Simulation summary

crystal  space group  method  remark  result
RbAg₂I₃  #63  PBEsol  -  mean electronic relative permittivity 4.340; long-wavelength refractive index (mean over directions) 2.083
Cs₄BaBr₆  #167  PBE  -  mean electronic relative permittivity 2.644; long-wavelength refractive index (mean over directions) 1.626; birefringence (extraordinary less ordinary index) 0.013
Ag₂TlInI₄  #97  PBEsol  doubtful  mean electronic relative permittivity 7.780; long-wavelength refractive index (mean over directions) 2.789
HfSnS4  P21  PBEsol  doubtful  mean electronic relative permittivity 13.70; long-wavelength refractive index (mean over directions) 3.701
YScInN₃  #107  PBE  doubtful  mean electronic relative permittivity 10.60
ordered Zr₀.₅Ti₀.₅O₂  #141  PBE  -  mean electronic relative permittivity 5.192
Cu₄OSe  #215  PBEsol  doubtful  mean electronic relative permittivity 8.859; long-wavelength refractive index (mean over directions) 2.976
Th₄O₄SeS₃  #107  r²SCAN+D3(BJ)  -  mean electronic relative permittivity 6.897; long-wavelength refractive index (mean over directions) 2.626